{"compound": "gas-phase dissociative ionization e⁻ + Ir(MeCp)(C4H6) → Ir(MeCp)⁺ + 1,3-C4H6 + 2 e⁻", "system": "ligand: butadiene", "method": "ωB97M-V//ωB97X-D3(BJ)", "remark": "not checked against measurements", "thermochemical threshold energy at 0 K [eV]": 10.90}
{"compound": "gas-phase dissociative ionization e⁻ + GaMe2Br → GaMeBr + CH3⁺ + 2 e⁻", "method": "CCSD(T)//ωB97X-D3(BJ)", "remark": "not checked against measurements", "thermochemical threshold energy at 0 K [eV]": 13.01}
{"compound": "InF(OH)⁻ + OH channel of dissociative attachment to InF(OH)2 in the gas phase", "method": "ωB97M-V//ωB97X-D3(BJ)", "remark": "not checked against measurements", "thermochemical threshold energy at 0 K [eV]": 0.67}
{"compound": "the gas-phase dissociative ionization e⁻ + AsO2Br → AsO2 + Br⁺ + 2 e⁻", "method": "ωB97M-V//ωB97X-D3(BJ)", "remark": "not checked against measurements", "thermochemical threshold energy at 0 K [eV]": 13.69}
{"compound": "gas-phase dissociative ionization e⁻ + Cu(thd) → Cu + thd⁺ (rearranged) + 2 e⁻", "system": "thd: 2,2,6,6-tetramethyl-3,5-heptanedionato", "method": "ωB97M-V//ωB97X-D3(BJ)", "remark": "not checked against measurements", "thermochemical threshold energy at 0 K [eV]": 9.50}
{"compound": "the gas-phase dissociative ionization e⁻ + SiF3(OiPr) → SiF3⁺ + OiPr + 2 e⁻", "method": "r2SCAN-D4//ωB97X-D3(BJ)", "remark": "not checked against measurements", "thermochemical threshold energy at 0 K [eV]": 14.40}
{"compound": "BH2⁺ + F + 2e⁻ channel in electron ionization of gaseous BH2F", "method": "CCSD(T)//ωB97X-D3(BJ)", "remark": "not checked against measurements", "thermochemical threshold energy at 0 K [eV]": 15.48}
{"compound": "IrH(CO)3⁻ + CO channel of dissociative attachment to IrH(CO)4 in the gas phase", "method": "B2GP-PLYP-D3(BJ)//ωB97X-D3(BJ)", "remark": "not checked against measurements", "thermochemical threshold energy at 0 K [eV]": -0.12}
{"compound": "the gas-phase ion-pair formation e⁻ + PtMe2(cod) → PtMe2⁻ + cod⁺ + e⁻", "system": "cod: 1,5-cyclooctadiene", "method": "r2SCAN-D4//ωB97X-D3(BJ)", "remark": "not checked against measurements", "thermochemical threshold energy at 0 K [eV]": 10.02}
{"compound": "gas-phase dissociative electron attachment e⁻ + Hf(NMe2)3(OMe) → Hf(NMe2)2(OMe)⁻ + NMe2", "method": "ωB97M-V//ωB97X-D3(BJ)", "remark": "not checked against measurements", "thermochemical threshold energy at 0 K [eV]": 3.90}
{"compound": "gas-phase dissociative ionization e⁻ + TaCl3(NEtMe) → TaCl3⁺ + NEtMe + 2 e⁻", "method": "B2GP-PLYP-D3(BJ)//ωB97X-D3(BJ)", "remark": "not checked against measurements", "thermochemical threshold energy at 0 K [eV]": 11.50}
{"compound": "gas-phase dissociative ionization e⁻ + Al(allyl)2 → Al(allyl)⁺ (rearranged) + allyl + 2 e⁻", "method": "r2SCAN-D4//ωB97X-D3(BJ)", "remark": "not checked against measurements", "thermochemical threshold energy at 0 K [eV]": 8.82}